The reaction [C4H10O3P]H* + MoCl5 → [C4H10O3P]MoCl4* + HCl at a full inhibitor layer of butylphosphonic acid (bound by BuPO3H2 → PC4H10O3* + ½ H2; 5.4 per nm²) on bare tungsten(110) (lateral cell area: 1.48 nm²) was studied in optB88-vdW//r²SCAN+rVV10 (remark: not checked against measurements; from a constrained structure, not a true saddle; the adsorbed precursor is ionized, so this holds only at about one per cell), where its activation barrier (from the adsorbed state) equals 2.72 eV. Within ωB97X-D3(BJ), gaseous Ge(O)Me2⁻ (doublet, anion of: dimethyloxogermanium) is found to have a zero-point energy of 2.008 eV. Within PBEsol on rescaled r²SCAN geometries, interstitial N paired with Ti substituting for Mo in Mo (Im-3m) (periodic simulation cell of 108 sites) (remark: not checked against measurements; the interaction reaches far, so further shells and periodic images may matter; only an order of magnitude, with no vibrational entropy) is found to have a log10 of the equilibrium pairing constant (the pairs' concentration over the product of the lone atoms', all per host atom, in dilute solution at 100 °C) of 7.8 and a log10 of the equilibrium pairing constant (the pairs' concentration over the product of the lone atoms', all per host atom, in dilute solution at 400 °C) of 4.5. Al migration by the vacancy mechanism in Os (P63/mmc) (on Os's site, paired with a vacancy of Os) was studied in optB86b-vdW on r²SCAN geometries (remark: not checked against measurements), where its migration barrier (within the (001) plane) equals 2.92 eV, its upper bound on the migration barrier (in all three dimensions) equals 2.98 eV, its top of the highest hop in which the guest moves (above the lowest guest-vacancy pair) equals 0.82 eV and its solute-vacancy binding energy (positive if they attract) equals 0.37 eV. HfF4 adsorbed at the bare (110) facet of RuO2 (non-dissociative adsorption, θ = 0.85 nm⁻²) was studied in r²SCAN+rVV10 (remark: this method missed its lab check; the slab's magnetism is unchecked; the slab's magnetism is probably much exaggerated), where its adsorption energy (negative if bound) equals -2.86 eV. 6.25 cat.% La + 3.12 cat.% Ce co-doped tetragonal Hf0.5Zr0.5O2 (P42/nmc) with compensating O vacancies on 1.56% of O sites (unstressed, disorder represented by a single Zr15Hf14La2CeO63 quasirandom cell) was studied in r²SCAN+rVV10, where its mean Bader charge of La equals 2.15 e, its mean Bader charge of Hf equals 2.73 e, its mean Bader charge of Zr equals 2.70 e, its mean Bader charge of Ce equals 2.39 e and its mean Bader charge of O equals -1.35 e. amorphous indium gallium oxide (2:1 In:Ga) with one O replaced by F (at the oxygen site bound to gallium at 1.87 and 1.89 Å and to indium at 2.41 and 2.47 Å prior to defect formation) was studied in HSE06 hybrid DFT (remark: a learned potential made the glass; not checked against measurements; one site in one model), where its reaction energy of filling the O vacancy (negative if favourable) (from ½F2, charge 0 when empty and +1 when filled, Fermi level at the conduction band minimum) equals -4.37 eV and its reaction energy of filling the O vacancy (negative if favourable) (from ½F2, charge +2 when empty and +1 when filled, Fermi level at the conduction band minimum) equals -3.78 eV. O interstitial in amorphous In-Ga-Zn-O (In:Ga:Zn = 4:2:3) (at a site where it rests at charge 0 as a peroxide ion, with O bonded to Zn at 1.91 Å, Zn at 2.05 Å, and O bonded to In at 2.13 Å, In at 2.28 Å, In at 2.52 Å, Fermi level at the conduction band minimum, against ½O2) was studied in HSE06 hybrid DFT (remark: a learned potential made the glass; not checked against measurements, and a related check on crystals missed; a single hole may be bound too weakly; one site in one model), where its formation energy (charge -1) equals 1.20 eV. Within a mean-field microkinetic model on RPBE//rev-vdW-DF2 (worse than guessing on published processes), thermal ALD of RhSi on Si-terminated MnP-type RhSi(011) (axes b < a < c) from Rh(Me-amd)(CO)2, then SiH2Cl2 (doses: 10 Pa for 2 s then 100 Pa for 10 s, with 5 s purges, Me-amd: N,N'-dimethylacetamidinate) (remark: this model missed its lab check; growth from the precursor alone may be false; the precursor already loosens a ligand as it lands; the model has no sink for the precursor's carbon, so any that stays limits growth; some by-products' volatility is assumed; unlimited, CVD-like growth from an endless supply of gas, off the film's composition, with solid C favoured) is found to have a net Rh growth per cycle (200 °C) of 1.7 atoms/nm², a net Si growth per cycle (200 °C) of 0.00 atoms/nm², a net Rh growth per cycle (300 °C) of 66 atoms/nm², a net Si growth per cycle (300 °C) of 0.059 atoms/nm², a net Rh growth per cycle (400 °C) of 3000 atoms/nm² and a net Si growth per cycle (400 °C) of 2.4 atoms/nm². Dissolved Co in Mo2C (Pbcn) (rich limits set by the pure elements or spontaneous vacancies, ignoring other compounds) was studied in PBEsol on r²SCAN geometries (remark: not checked against measurements; this route is in doubt), where its equilibrium activation energy of diffusion as an interstitial, from its most stable site (Mo-rich) equals 3.26 eV and its equilibrium activation energy of diffusion as an interstitial, from its most stable site (C-rich) equals 3.56 eV. adsorbed CO on the (211) surface of rhodium (simulation cell of 1.07 nm² in the surface plane) was studied in rev-vdW-DF2, where its work function (0.9 per nm²) equals 5.50 eV, its mean Bader charge per adsorbate (0.9 per nm²) equals -0.25 e, its work function (5.6 per nm²) equals 6.62 eV, its mean Bader charge per adsorbate (5.6 per nm²) equals -0.19 e, its work function (7.5 per nm²) equals 6.65 eV and its mean Bader charge per adsorbate (7.5 per nm²) equals -0.16 e. Within PBEsol on rescaled r²SCAN geometries, a suspended 0.45 nm diameter [010]-oriented nanowire of Ru2Si (Pnma) (5 atoms/cell, cell formula Ru3Si2) (remark: this method missed its lab check on elements' work functions) is found to have a work function of 4.31 eV. Zn on Si's site in 4H-SiC (P63mc) (4H polytype, charge -1, spin 1/2, on the hexagonal site of Si, about Cs symmetry, nucleus: C with 3 Si at 1.82 to 1.83 Å and 1 Zn at 2.00 Å, 3.35 Å from the atom with the most spin, mean of 2 alike) was studied in PBEsol on HSE06 geometries (remark: a mean over unlike nuclei or directions), where its isotropic ¹³C hyperfine coupling a equals 5.01 MHz, its axial ¹³C hyperfine coupling b (A∥ = a + 2b) equals 7.24 MHz and its net spin on the atom (in its Voronoi cell) equals 0.074 electrons. an unsupported 5-cation-layer ZrO2 (111) slab cleaved from the monoclinic P21/c phase (each surface carrying 3 added H2O per 49 Å²) was studied in one-shot HSE06 on r²SCAN+rVV10 orbitals and geometries (remark: the same calculation in r2SCAN+rVV10 missed its lab check), where its surface energy (mean of both faces, relative to the crystal and free H2O at 0 K) equals 0.09 J/m2 and its energy change from the bare film (per H2O taken up, negative if favorable) equals -1.183 eV. the dissociation of adsorbed SiH2CH3 to adsorbed SiHCH3 and H on Sc/Si-terminated ScSi(010) (unit cell with c < a < b) was studied in optB88-vdW//rev-vdW-DF2 (remark: the same calculation in rev-vdW-DF2 missed its lab check; the program warned about an electronic state), where its activation barrier from the adsorbed reactant equals 0.37 eV. Within rev-vdW-DF2, the dissociation step I2* → 2I* on the Si-terminated t-MoSi2(112) surface (remark: the saddle is mainly another motion than the bond's breaking) is found to have a I-I distance in the transition state (breaking bond) of 3.10 Å, a magnitude of the transition state's imaginary frequency (rigid slab) of 12 cm-1, a net Bader charge on the adsorbate in the transition state of -0.54 e and a zero-point correction to the forward barrier of 0.00 eV. V_O near the interface of orthorhombic Hf0.5Zr0.5O2 with its (100) face on amorphous SiO2 (1.8 Å into the amorphous SiO2 from interface 1, total charge 0, reaction: Si-Si + H2 → Si-H + H-Si) was studied in RPBE (remark: one path at one site in one model; the products have a lower arrangement; not checked against measurements), where its energy of the final state relative to the neutral site alone and H2 in the gas equals 1.14 eV. a free-standing (100) film of 6 cation layers cut from antipolar orthorhombic (Pbca) HfO2 (indexed on a 10.0 × 5.2 × 5.0 Å cell, at +1.5% biaxial strain, bare) was studied in r²SCAN+rVV10 (remark: not checked against measurements; it may have no barrier to the lower form; only metastable; the k-mesh can miss a band edge), where its electron affinity (from the bulk band edge, mean of both faces) equals 3.18 eV. Within a collision-limit estimate on ωB97M(2)//PBE0-D3(BJ), the gas-phase reaction AlEt3(PMe3) → AlEt3 + PMe3 (remark: not checked against measurements) is found to have a log10 of an upper bound on the high-pressure rate constant in s⁻¹ (200 °C) of 8.7, a log10 of an upper bound on the high-pressure rate constant in s⁻¹ (300 °C) of 10.5 and a log10 of an upper bound on the high-pressure rate constant in s⁻¹ (400 °C) of 11.7. L12 Al3Lu (structure optimized with r2SCAN) was studied in HSE06 + Boltzmann transport with a constant mean free path (remark: the same calculation in r2SCAN missed its lab check), where its ordinary weak-field Hall coefficient at 295 K (negative if electron-like) equals -1.19 ×10⁻¹⁰ m³/C. Within RPBE//rev-vdW-DF2, ring opening of adsorbed cyclo[CCCH(O)CHCHCH] to CCHCHCHCH(C)O* on Ru(10-15) is found to have an activation barrier from the adsorbed reactant of 0.67 eV. Within r²SCAN-D4//rev-vdW-DF2, solid Mo(dmamp)2(NtBu)2 (molecular crystal, space group P-1, Z = 2 in the primitive cell, hypothetical structure based on the W analogue) (remark: the same calculation in rev-vdW-DF2 missed its lab check on differences between like compounds) is found to have a static sublimation energy (no vibrations) of 112.7 kJ/mol, a sublimation enthalpy at 298 K (estimated as the static energy minus 2RT) of 107.8 kJ/mol and a D4 dispersion part of the static sublimation energy of 84.7 kJ/mol. interstitial C at the (211) twin boundary in C11b WSi2 (one solute atom per 0.85 nm²) was studied in RPBE (remark: not checked against measurements), where its segregation energy from an interstitial site in bulk WSi2 (negative if bound) (most stable site) equals -2.43 eV. NH2F → NHF + H (gas phase) was studied in PBE0-D3(BJ)//ωB97X-D3(BJ) (remark: not checked against measurements), where its bond dissociation energy at 0 K equals 3.66 eV.